First-principles data

[r²SCAN] Mg3TiRh4 in R-3m: interband imaginary permittivity ε″ at 3 eV = 16, interband imaginary permittivity ε″ at 5 eV = 7.4
[r²SCAN] orthorhombic ScRu2Al10 in Cmcm, no. 63: ρλ product along the least favorable axis = 47.3 ×10⁻¹⁶ Ω m²
[r²SCAN] tetragonal Sc5CoPd4 in P4/mmm, no. 123: net magnetization = 0.05 Bohr magnetons per atom
[r²SCAN] SrMg2Au in Cmcm: Fermi-level DOS projected onto Sr 4d orbitals (per eV per Sr atom) = 0.80, Fermi-level DOS projected onto Au 5d orbitals (per eV per Au atom) = 0.042
[r²SCAN] tetragonal HfNi12Ga3 in P4/mmm, no. 123: mean net atomic charge of Hf from Bader analysis = 1.59 e, mean net atomic charge of Ni from Bader analysis = -0.24 e, mean net atomic charge of Ga from Bader analysis = 0.45 e
[r²SCAN] trigonal La3YAl8 in P3m1, no. 156: interband imaginary permittivity ε″ at 3 eV = 16, interband imaginary permittivity ε″ at 5 eV = 7.9
[r²SCAN] HfTi2In in P4/mmm: K0 = 102 GPa
[r²SCAN] orthorhombic Ca3ZnSn2 in Pnma, no. 62: electron occupation of the 3d subshell per zinc atom = 10, Zn 3d-band center vs. EF (occupied states) = -7.66 eV, electron occupation of the 5s subshell per tin atom = 1.7, Sn 5s-band center vs. EF (occupied states) = -7.20 eV, electron occupation of the 5p subshell per tin atom = 4.3, Sn 5p-band center vs. EF (occupied states) = -1.73 eV